Calculated properties

HSE06 run on BaCoO2 (P3121), (10-10) surface, ending in half a plane of CoO over Ba, from the bulk band edges finished: ionization energy = 3.57 eV